First-principles data

According to r2SCAN, Mg3CuZn2As4 (No. 6) has a cell volume per atom of 19.0 Å³ per atom.

According to RPBE, ScIr4In4 (0001) (No. 166) has an Ead of H using RPBE of -0.45 eV, a CH3 adsorption energy using the revised PBE functional of Hammer, Hansen and Nørskov of 1.06 eV and a RPBE adsorption energy of H relative to that of CH3 of -1.51 eV.